diamond cubic silicon, interstitial oxygen atom next to an interstitial carbon atom (O_{i}–C_{i}), charge +1, spin 1/2, about Cs symmetry, nucleus: Si with 4 Si at 2.32 to 2.36 Å, 3.38 Å from the atom with the most spin, mean of 2 alike by HSE06 hybrid DFT (remark: sensitive to the k-mesh; rough, as it's sensitive to the k-mesh; the isotropic part lacks core polarization) → eigenvalue of A(²⁹Si) closest to zero -36.4 MHz, ²⁹Si hyperfine parameter A_2 (principal values ordered by magnitude) -36.9 MHz, ²⁹Si HF tensor principal value A_ii (largest in magnitude) -53.8 MHz
4H-silicon carbide, carbon monovacancy next to a phosphorus dopant on a silicon site (VC–PSi), 4H polytype, charge +2, spin 1/2, on the quasi-cubic site of C and the quasi-cubic site of Si, about C3v symmetry, nucleus: Si with 3 C at 1.85 to 1.86 Å, 3.25 Å from the atom with the most spin, mean of 3 alike by HSE06 hybrid DFT (remark: the isotropic part lacks core polarization) → eigenvalue of A(²⁹Si) closest to zero -34.2 MHz, ²⁹Si hyperfine parameter A_2 (principal values ordered by magnitude) -35.7 MHz, ²⁹Si HF tensor principal value A_ii (largest in magnitude) -56.9 MHz